crystal  space group  case  method  result
Pb5ZnSe6  C2/m  +2% uniaxial strain along [001]  GW (G₀W₀@HSE06)  calculated band gap 1.00 eV
C₁₄H₈Hg₂I₄S₆  P1̄  -  HSE06+D3  calculated smallest direct gap 2.731 eV